Simulation summary

RPBE//rev-vdW-DF2 predicts that WOF4(ads) → WOF3(ads) + F(ads) on Si-terminated tetragonal WSi2(112) (remark: this method puts whole depositions too far uphill) has a reaction energy (each species adsorbed separately) of -1.87 eV.
ωB97M-V//r2SCAN+rVV10 gives the reaction Si-H* + PH2(tBu) → Si-PH(tBu)* + H2 (PH2(tBu) = (tert-butyl)phosphine) on Si(100)-2×1:H, with a single H on every dimer atom (1.18 nm² cell) (remark: not checked against measurements; the gaseous product is hardly bound there) a reaction energy (from the separated reactants to the adsorbed products) of -0.09 eV.
optB88-vdW//r2SCAN+rVV10 gives the reaction N-H* + Ru(EtCp)2 → N-Ru(EtCp)* + EtCpH (Ru(EtCp)2 = bis(ethylcyclopentadienyl)ruthenium) at a full inhibitor layer of dichlorodimethylsilane (bound by SiMe2Cl2 + H* → SiC2H6Cl* + HCl; 2.6 per nm²) on a-Si3N4 surface bearing 4.3 NH2 groups and 4.3 NH groups per nm² (1.16 nm² cell) (remark: not checked against measurements; its edge-sharing tetrahedra may be unusually reactive; one patch of a glass that a learned potential made; the slab has a lower form) a reaction energy (from the separated reactants to the adsorbed products) of 2.67 eV.
ωB97M-V//r2SCAN+rVV10 gives the reaction OH* + aniline → NHPh* + H2O on a-Si2N2O with NH2, OH and NH surface densities of 1.7, 3.4 and 3.4 nm⁻² (1.18 nm² cell) (remark: not checked against measurements; its edge-sharing tetrahedra may be unusually reactive; one patch of a glass that a learned potential made; the slab has a lower form) a reaction energy (from the separated reactants to the adsorbed products) of -0.41 eV, a reaction energy (from the separated reactants to the separated products) of 0.07 eV and a desorption energy of the gaseous product of 0.47 eV.
rev-vdW-DF2//r2SCAN+rVV10 predicts that the reaction O-H* + Hf(MeCp)2Me(OMe) → O-Hf(MeCp)2(OMe)* + CH4 (Hf(MeCp)2Me(OMe) = methoxo(methyl)bis(methylcyclopentadienyl)hafnium) at a full inhibitor layer of (dimethylamino)trimethylsilane (bound by SiMe3(NMe2) + H* → SiC3H9* + C2H7N; 2.5 per nm²), less one molecule per cell, on amorphous HfO2 with 6.7 OH/nm² (1.19 nm² cell) (remark: not checked against measurements; a spectator ligand has slipped on or left its metal; one patch of a glass that a learned potential made) has a reaction energy (from the separated reactants to the adsorbed products) of -1.14 eV.
RPBE//rev-vdW-DF2 predicts that the reaction Rh(Me-amd)* → Rh(CH3NC(CH3)NCH2)* + H* on Al/Rh-terminated RhAl(110) (Me-amd: N,N'-dimethylacetamidinate) (remark: this method puts whole depositions too far uphill) has a reaction energy (each species adsorbed separately) of -0.15 eV.
rev-vdW-DF2 gives dissociation of adsorbed SiF3 into SiF2* and F* on Si-terminated Mo5Si3(110) (remark: not checked against measurements) a reaction energy (each species adsorbed separately) of 0.21 eV.
r2SCAN+rVV10//rev-vdW-DF2 gives the reaction iPr-amd* → CH3CH(CH3)NC(CH2)NCH(CH3)CH3* + H* on Si-terminated CoSi2(111) (iPr-amd: N,N'-diisopropylacetamidinate) (remark: not checked against measurements) a reaction energy (each species adsorbed separately) of 0.16 eV.
rev-vdW-DF2 gives Ru(CH2CHCHCH2)(CO)* → Ru(CH2CHCHCH2)* + CO* on Ru(0001) (remark: this method puts whole depositions too far uphill) a reaction energy (each species adsorbed separately) of 0.15 eV.
optB88-vdW//rev-vdW-DF2 predicts that the reaction MoCl5* + Si* → MoCl4* + SiCl* on the Mo(111) surface (remark: this method puts whole depositions too far uphill) has a reaction energy (each species adsorbed separately) of 0.54 eV.
optB88-vdW//rev-vdW-DF2 gives the reaction Pt(CH2)* → Pt* + CH2* on Si-terminated PtSi(011) (axes b < a < c) (remark: this method puts whole depositions too far uphill) a reaction energy (each species adsorbed separately) of 0.28 eV.
HSE06-D3(BJ)//r2SCAN+rVV10 gives the etch step (*Ge)(*Si)SiCl2 + HCl(g) → (*Si)SiCl3 + *GeH (HCl breaking the Si-Ge back bond; once the site has reacted with 1 HCl) on (100)-(2×1) Si0.5Ge0.5 with one Cl on each dimer atom (1.22 nm² cell) (remark: not checked against measurements; includes the strain of a crowded layer; one random arrangement of the alloy; other bonds change too) a reaction energy (from the separated reactants to the product) of 0.83 eV.